{"formula": "Mo self-diffusion along the Σ5 (310)[001] symmetric tilt grain boundary in bcc Mo", "xc": "RPBE", "remark": "the same calculation in r2SCAN missed its lab check", "migration barrier of the Mo vacancy (along [001]) [eV]": 1.13, "migration barrier of the Mo vacancy (along [1-30]) [eV]": 1.26, "migration barrier of the Mo self-interstitial (along [001]) [eV]": 0.09, "migration barrier of the Mo self-interstitial (along [1-30]) [eV]": 0.95}
{"formula": "gaseous TiCl3(NHtBu)⁻", "case": "doublet, anion of: (tert-butylamido)trichlorotitanium", "xc": "ωB97X-D3(BJ)", "Ti-Cl distance (center to ligand) [Å]": 2.324, "Ti-N distance [Å]": 1.906, "smallest Cl-Ti-Cl angle [degrees]": 109, "largest Cl-Ti-Cl angle [degrees]": 115, "smallest Cl-Ti-N angle [degrees]": 104, "largest Cl-Ti-N angle [degrees]": 111}
{"formula": "pyridine adsorbed on Ru(0001), with a quarter layer of O in hcp hollows (2×2)", "case": "coverage 0.99 per nm², intact", "xc": "r2SCAN+rVV10", "deformation energy of the surface [eV]": 0.10, "deformation energy of the adsorbate [eV]": 0.02, "interaction energy of the deformed adsorbate and surface [eV]": -1.72, "nonlocal dispersion term of the adsorption energy [eV]": -0.45}
{"formula": "gas-phase reaction Cu(hfac)2 → Cu(hfac)(CF3) + CF3C(O)CHCO", "case": "hfac: hexafluoroacetylacetonate", "xc": "r2SCAN+rVV10//PBE0-D3(BJ)", "remark": "not checked against measurements", "reaction enthalpy at 298 K [kJ/mol]": 243.0}
{"formula": "reaction N2* → 2 N* on Si-terminated MnP-type RhSi(011) (axes b < a < c)", "xc": "r2SCAN+rVV10//rev-vdW-DF2", "remark": "the same calculation in rev-vdW-DF2 missed its lab check; a much lower path may exist", "activation barrier from the adsorbed reactant [eV]": 3.20, "energy of the transition state relative to the gas-phase reactant [eV]": 3.07}
{"formula": "Re₃B", "sg": "Cmcm, orthorhombic", "xc": "HSE06", "remark": "not checked against measurements; the lattice has imaginary phonons at 295 K in one or more functionals", "ballistic conductance per area (across the (001) plane) [×10¹⁵ S/m²]": 0.831, "ballistic conductance per area (across the (100) plane) [×10¹⁵ S/m²]": 0.907, "ballistic conductance per area (across the (010) plane) [×10¹⁵ S/m²]": 0.523, "ballistic conductance per area (across the (110) plane) [×10¹⁵ S/m²]": 0.886, "ballistic conductance per area (across the (101) plane) [×10¹⁵ S/m²]": 0.921, "ballistic conductance per area (across the (011) plane) [×10¹⁵ S/m²]": 0.762}
{"formula": "GB diffusion of In in the Σ5 (210)[001] symmetric tilt GB of fcc Cu", "xc": "r²SCAN", "remark": "this method missed its lab check; may depend on the cell's width", "migration barrier of the pair of substitutional In and a vacancy on Cu sites (along [001]) [eV]": 1.38, "migration barrier of the pair of substitutional In and a vacancy on Cu sites (along [1-20]) [eV]": 1.38}
{"formula": "Al,Ga-codoped polar orthorhombic (Pca2_1) Hf₀.₅Zr₀.₅O₂ with Al on 3.12% and Ga on 3.12% of the cation sites and compensating vacancies on 1.56% of the O sites", "case": "stress-free, one quasi-random Hf15Zr15AlGaO63 cell, single domain, axis 1 the long one and 3 along the polarization as counted from fluorite", "xc": "HSE06", "remark": "not checked against measurements", "piezoelectric constant e33 [C/m²]": -1.18, "piezoelectric constant e31 [C/m²]": -1.91, "piezoelectric constant e32 [C/m²]": -1.51, "piezoelectric constant e15 [C/m²]": -0.32, "piezoelectric constant e24 [C/m²]": 0.86}
{"formula": "HfF₄(100) with a single extra HfF₄ formula unit", "case": "reaction Hf(hfac)3* + F* + Hhfac(g) → Hf(hfac)4* + HF(g) at the added Hf atom (originally bonded to 6 F), 1.52 nm² cell", "xc": "HSE06-D3(BJ)//r2SCAN+rVV10", "remark": "not checked against measurements; a state may be metastable; crowded by its periodic images", "reaction energy of the ligand's uptake [eV]": 0.24}
{"formula": "clean Si(001)-2x1, Ge top layer", "case": "reaction SiHCl3(g) → SiHCl2* + Cl* (dissociative adsorption; the two halves go to the two atoms of one dimer) at whichever two nearby dimer atoms give the lowest path (bare Ge and bare Ge), 2.36 nm² cell", "xc": "transition-state theory on RPBE//r2SCAN+rVV10", "remark": "r2SCAN+rVV10 missed its lab check on barriers", "log10 of the rate of crossing the barrier in s⁻¹ (from the gas at 1 Torr, per free site, 400 °C)": -4.6, "log10 of the rate of crossing the barrier in s⁻¹ (from the gas at 1 Torr, per free site, 600 °C)": -3.3, "log10 of the rate of crossing the barrier in s⁻¹ (from the gas at 1 Torr, per free site, 800 °C)": -2.4, "log10 of the rate of crossing the barrier in s⁻¹ (from the gas at 1 Torr, per free site, 1000 °C)": -1.8}
{"formula": "Ru₃Sn₇", "sg": "Im3̄m, cubic", "case": "r2SCAN structure", "xc": "r2SCAN + Boltzmann transport with a constant mean free path", "remark": "this method missed its lab check", "apparent carrier density from the size of the mean Hall coefficient at 295 K [×10²² cm⁻³]": 0.574, "Hall mobility at 295 K per nm of mean free path [cm²/(V s)]": 4.26}
{"formula": "gaseous Ga(vinyl)⁻", "case": "doublet, anion of: vinylgallium", "xc": "ωB97X-D3(BJ)", "remark": "more diffuse functions might bind the anion more; the ion is at best metastable", "Ga-C distance (center to ligand) [Å]": 2.040}
{"formula": "Cl at the coincidence interface of Ru(0001) with Al-terminated α-Al2O3(0001)", "case": "one solute atom per 0.76 nm², matched at 3:1 surface cells, rotated by 30°, Al2O3 strained by -1.6% and -1.6%", "xc": "r²SCAN", "remark": "not checked against measurements; an idealized interface, with no sites tried inside the Al2O3; the cell's two interfaces act on each other across the thin layer; a lower structure may exist", "segregation energy from a substitutional site in bulk Ru (negative if bound) (most stable site) [eV]": -1.79}
{"formula": "Hf₂Ge", "sg": "I4/mcm, tetragonal", "case": "r2SCAN structure", "xc": "HSE06 + Boltzmann transport with a constant mean free path", "remark": "not checked against measurements", "transverse orbital magnetoresistance Δρ/ρ (averaged over three axes, with field times mean free path at 100 T nm) [%]": 3.0, "transverse orbital magnetoresistance Δρ/ρ (averaged over three axes, with field times mean free path at 1000 T nm) [%]": 66, "longitudinal orbital magnetoresistance Δρ/ρ (averaged over three axes, with field times mean free path at 100 T nm) [%]": 1.3, "longitudinal orbital magnetoresistance Δρ/ρ (averaged over three axes, with field times mean free path at 1000 T nm) [%]": 18}
{"formula": "non-crystalline In-Zn oxide of metal composition In:Zn = 2:1", "case": "H atom (neighbours Zn at 1.85 Å (which has 4 O), Zn at 1.89 Å (5 O); nearest O at 2.27 and 2.36 Å) with the most spin in its sphere at interstitial H (charge 0; as H on metal; nearest metals Zn at 1.8 Å, Zn at 1.9 Å, Zn at 2.4 Å, In at 2.6 Å and In at 2.9 Å)", "xc": "LAK on r2SCAN geometries", "remark": "a learned potential made the glass; the structure isn't a minimum in HSE06; this form is never the stable one in HSE06", "net s spin on the atom (in its PAW sphere) [electrons]": 0.211}
{"formula": "gas-phase reaction Co(MeCp)2 + HF → Co(MeCp)F + MeCpH", "xc": "transition-state theory on PBE0-D3(BJ)", "remark": "not checked against measurements; a ground state's spin is unsure; the products need a change of spin; the barrier from the reactants' complex may be much higher", "log10 of the rate per molecule in s⁻¹ under 100 Pa of the co-reactant (200 °C)": -5.1, "log10 of the rate per molecule in s⁻¹ under 100 Pa of the co-reactant (300 °C)": -3.7, "log10 of the rate per molecule in s⁻¹ under 100 Pa of the co-reactant (400 °C)": -2.7}